r²SCAN on HSE06 geometries predicts that a Sc–Be defect pair (Sc<sub>Al</sub>–Be<sub>Al</sub>) in wurtzite AlN (charge +1, spin 1, about C1 symmetry, nucleus: Al with 4 N at 1.85 to 1.94 Å, 3.81 Å from the atom with the most spin) (remark: the isotropic part lacks core polarization) has an isotropic hyperfine parameter a for ²⁷Al of -12.1 MHz and a b(²⁷Al) = (A<sub>∥</sub> − A<sub>iso</sub>)/2 of 0.65 MHz.
DD-PBE0 on HSE06 geometries predicts that Hg on Al's site in α-Al2O3 (R-3c) (charge +1, spin 1, about C3 symmetry, nucleus: Al with 6 O at 1.83 to 2.03 Å, 2.82 Å from the atom with the most spin) (remark: the isotropic part lacks core polarization) has an isotropic hyperfine parameter a for ²⁷Al of -5.79 MHz and a b(²⁷Al) = (A<sub>∥</sub> − A<sub>iso</sub>)/2 of 0.23 MHz.